Formula  Symmetry  Case  Method  Result
AlVSe₄  P2/m  -  hybrid DFT (HSE06)  calculated electronic band gap 0.00 eV
ZrTi  P6̄m2  1 + 1 superlattice  DFT (PBEsol)  V/N 19.6 Å^3/atom